aqueous conversion of [In(C2H3N3)(OH)(H2O)4]²⁺ (octahedral, singlet, ligand bound by 1 ring N, protonated at ring N) to [In(C2H3N3)(OH)(H2O)5]²⁺ (pentagonal bipyramidal, singlet, ligand bound by 1 ring N, protonated at ring N), balanced by liquid water; ligand, in any protonation state: 1,2,4-triazole; PBE0-D3(BJ)/SMD//B3LYP-D4 with no outer waters (remark: not checked against measurements); ΔG° at 25 °C: 12.8 kJ/mol
reaction [MoO2F(OH)(H2O)2] (distorted octahedral, S = 0) → [MoO2F(OH)(H2O)] (trigonal bipyramidal, S = 0) in water, balanced by liquid water; LC-ωPBE-D3(BJ)/SMD//B3LYP-D4 with no outer waters (remark: not checked against measurements); ΔG° at 25 °C: 5.1 kJ/mol
aqueous conversion of [RuO2F2(OH)]⁻ (trigonal bipyramidal, triplet) to [RuO2F2(OH)]⁻ (trigonal bipyramidal, singlet); LC-ωPBE-D3(BJ)/SMD//B3LYP-D4 with no outer waters (remark: not checked against measurements); ΔG° at 25 °C: 17.1 kJ/mol
the aqueous conversion of [Zn(C4H5NO4)(H2O)3] (octahedral, singlet, ligand bound by 1 amine N and 2 carboxyl O) to [Zn(C4H5NO4)(H2O)2] (trigonal bipyramidal, singlet, ligand bound by 1 amine N and 2 carboxyl O), balanced by liquid water; ligand, in any protonation state: iminodiacetate; PBE0-D3(BJ)/SMD//B3LYP-D4 with no outer waters (remark: not checked against measurements); ΔG° at 25 °C: -5.3 kJ/mol
the aqueous conversion of [PbCl4(H2O)]²⁻ (roughly square pyramidal, singlet) to [PbCl4]²⁻ (seesaw, singlet), balanced by liquid water; ωB97M-V/SMD//B3LYP-D4 with no outer waters (remark: not checked against measurements); ΔG° at 25 °C: -22.1 kJ/mol
aqueous conversion of [CuF(H2O)2] (T-shaped, singlet) to [CuF(H2O)] (linear, singlet), balanced by liquid water; ωB97M-V/SMD//B3LYP-D4 with no outer waters (remark: not checked against measurements); ΔG° at 25 °C: -6.1 kJ/mol
the aqueous conversion of [Ni(C4H3O6)(H2O)3]⁻ (octahedral, triplet, ligand bound by 1 alcohol O and 2 carboxyl O, protonated at alcohol O) to [Ni(C4H4O6)(OH)(H2O)2]⁻ (octahedral, triplet, ligand bound by 1 alcohol OH and 2 carboxyl O, protonated at alcohol O and coordinated alcohol O), balanced by liquid water; ligand, in any protonation state: L-tartrate; PBE0-D3(BJ)/SMD//B3LYP-D4 with no outer waters (remark: not checked against measurements); ΔG° at 25 °C: 7.7 kJ/mol
the aqueous conversion of [SnCl(OH)(H2O)2] (seesaw, singlet) to [SnCl(OH)] (bent, singlet), balanced by liquid water; LC-ωPBE-D3(BJ)/SMD//B3LYP-D4 with no outer waters (remark: not checked against measurements); ΔG° at 25 °C: 7.3 kJ/mol